Relaxed structures from a DFT study of Na on Zn's site next to a vacancy of Zn in ZnS (F-43m)

They can include metastable forms, forms that only their symmetry keeps from distorting, and reference structures, such as a clean host or a free molecule. Many lattices were held, and may come from another functional. Learned potentials proposed many of the starting structures, and made any amorphous part.

A supercell with the defect (1 Na, 108 S and 106 Zn atoms, charge -1), relaxed in r2SCAN:
215
Lattice="0 16.1704 0 -16.1704 0 0 0 0 16.1704" pbc="T T T"
Zn -5.497 0.001 -0.001
Zn -8.118 2.719 0.002
Zn -13.407 2.803 0.102
Zn -2.828 2.648 0.159
S -1.56 15.389 0.782
S -14.795 1.384 1.285
S -1.359 4.013 1.342
S -6.783 4.087 1.348
S -4.038 6.732 1.346
S -12.133 9.422 1.337
S -6.711 9.45 1.349
S -1.348 9.432 1.337
S -14.793 12.136 1.283
S -4.009 12.177 1.33
S -12.117 14.829 1.341
S -9.44 1.353 1.353
S -4.288 1.396 1.432
S -12.037 4.112 1.414
S -14.834 6.741 1.364
S -9.42 6.78 1.352
S -9.449 12.112 1.356
S -6.791 14.803 1.367
Zn -13.473 0.095 2.593
Zn -2.785 0.108 2.615
Zn -16.095 2.665 2.636
Zn -8.118 0.004 2.713
Zn -10.752 2.704 2.733
Zn -13.475 5.411 2.712
Zn -8.106 5.428 2.71
Zn -2.685 5.368 2.681
Zn -10.785 8.1 2.703
Zn -5.375 8.084 2.692
Zn -0.002 8.08 2.694
Zn -13.461 10.767 2.668
Zn -8.079 10.782 2.692
Zn -2.696 10.777 2.657
Zn -10.796 13.484 2.686
Zn -5.395 13.488 2.682
Zn -5.523 2.778 2.789
Zn -15.851 13.238 2.932
S -1.357 1.352 3.99
S -14.825 4.055 4.045
S -1.352 6.733 4.04
S -14.831 9.449 4.035
S -9.429 9.443 4.047
S -4.026 9.446 4.035
S -12.146 12.133 4.037
S -6.725 12.132 4.038
S -1.352 12.148 4.022
S -4.01 14.839 3.993
S -14.793 14.887 4.034
S -6.791 1.344 4.093
S -12.119 1.353 4.052
S -9.416 4.067 4.078
S -4.056 4.059 4.058
S -12.126 6.761 4.061
S -6.728 6.754 4.055
S -9.45 14.815 4.058
Zn -10.787 0.014 5.402
Zn -5.366 0.007 5.369
Zn -0.037 0.031 5.383
Zn -13.479 2.706 5.383
Zn -8.103 2.714 5.441
Zn -2.68 2.692 5.368
Zn -10.792 5.404 5.411
Zn -5.386 5.408 5.417
Zn -0.002 5.382 5.395
Zn -13.492 8.094 5.399
Zn -8.085 8.094 5.399
Zn -2.692 8.078 5.387
Zn -10.791 10.786 5.384
Zn -5.38 10.784 5.386
Zn -0.008 10.761 5.41
Zn -13.46 13.502 5.403
Zn -8.079 13.478 5.388
Zn -2.696 13.513 5.393
S -4.031 1.347 6.729
S -14.834 1.351 6.727
S -1.348 4.034 6.738
S -12.136 4.051 6.746
S -14.83 6.74 6.741
S -9.425 6.745 6.748
S -12.13 9.436 6.734
S -6.721 9.433 6.737
S -1.35 9.425 6.745
S -14.83 12.135 6.721
S -9.429 12.123 6.727
S -4.026 12.135 6.724
S -12.133 14.834 6.748
S -6.711 14.821 6.721
S -1.348 14.833 6.738
S -9.438 1.348 6.762
S -6.723 4.048 6.761
S -4.025 6.738 6.753
Zn -13.5 0.009 8.104
Zn -8.054 0.004 8.074
Zn -2.687 0.021 8.108
Zn -10.796 2.703 8.1
Zn -5.361 2.696 8.103
Zn 0 2.69 8.112
Zn -13.5 5.379 8.109
Zn -8.079 5.394 8.103
Zn -2.681 5.373 8.114
Zn -10.791 8.081 8.09
Zn -5.378 8.077 8.093
Zn -0.008 8.058 8.113
Zn -13.492 10.772 8.076
Zn -8.085 10.771 8.076
Zn -2.692 10.783 8.093
Zn -10.785 13.467 8.071
Zn -5.375 13.477 8.086
Zn -0.002 13.476 8.09
S -6.718 1.347 9.442
S -12.132 1.353 9.423
S -9.43 4.047 9.437
S -12.134 6.738 9.433
S -6.718 6.729 9.441
S -14.829 9.429 9.43
S -9.425 9.422 9.426
S -4.025 9.417 9.432
S -12.126 12.11 9.409
S -6.728 12.116 9.416
S -1.352 12.13 9.437
S -14.835 14.807 9.429
S -9.42 14.818 9.391
S -4.038 14.824 9.438
S -1.345 1.341 9.45
S -14.831 4.036 9.451
S -4.017 4.018 9.459
S -1.333 6.707 9.463
Zn -10.762 0.009 10.74
Zn -8.106 13.46 10.743
Zn -16.139 0.025 10.824
Zn -5.366 0.007 10.805
Zn -13.512 2.66 10.823
Zn -8.077 2.699 10.784
Zn -10.799 5.38 10.79
Zn -5.358 5.378 10.792
Zn -13.5 8.061 10.791
Zn -8.079 8.067 10.776
Zn -2.681 8.057 10.798
Zn -10.792 10.759 10.766
Zn -5.386 10.754 10.762
Zn -0.001 10.775 10.788
Zn -13.475 13.459 10.76
Zn -2.685 13.489 10.801
Zn -2.61 2.734 10.863
Zn -0.055 5.29 10.881
S -14.77 1.286 12.119
S -9.445 1.36 12.111
S -12.139 4.048 12.123
S -6.72 4.036 12.135
S -14.831 6.72 12.134
S -9.43 6.733 12.123
S -12.136 9.425 12.12
S -6.722 9.409 12.122
S -1.348 9.432 12.136
S -14.825 12.125 12.115
S -9.416 12.092 12.104
S -4.056 12.112 12.111
S -12.038 14.756 12.059
S -6.783 14.822 12.084
S -4.009 1.329 12.175
S -1.265 3.921 12.249
S -4.017 6.711 12.152
S -1.36 14.828 12.157
Zn -2.61 5.307 13.436
Zn -5.523 13.381 13.393
Zn -13.407 16.068 13.367
Zn -10.815 2.694 13.476
Zn -5.38 2.676 13.494
Zn -13.512 5.348 13.51
Zn -8.077 5.387 13.471
Zn -10.795 8.07 13.467
Zn -5.361 8.066 13.474
Zn 0 8.058 13.48
Zn -8.103 10.729 13.456
Zn -13.478 10.788 13.465
Zn -2.68 10.801 13.478
Zn -10.752 13.437 13.466
Zn -16.095 13.534 13.505
Zn -2.829 16.011 13.521
Zn -8.118 16.168 13.451
Na -15.536 1.501 14.671
S -12.146 1.356 14.815
S -6.792 1.363 14.807
S -4.008 3.995 14.842
S -9.446 4.059 14.81
S -12.132 6.748 14.818
S -6.718 6.729 14.824
S -1.344 6.72 14.829
S -14.834 9.443 14.82
S -9.438 9.409 14.822
S -4.031 9.441 14.823
S -12.119 12.119 14.817
S -6.791 12.077 14.827
S -1.357 12.18 14.818
S -4.287 14.738 14.774
S -9.44 14.817 14.817
S -14.795 14.885 14.786
S -14.77 4.052 14.885
S -1.723 0.706 15.464
Zn -10.802 0.024 16.146
Zn -16.139 5.347 16.146
Zn -2.687 8.062 16.149
Zn -0.037 10.788 16.14
Zn -13.473 13.577 16.075
Zn -2.785 13.556 16.062
Zn -10.762 5.431 16.161
Zn -5.366 5.365 16.163
Zn -13.5 8.067 16.161
Zn -8.054 8.096 16.166
Zn -10.787 10.768 16.156
Zn -5.366 10.801 16.163
Zn -8.118 13.457 16.166
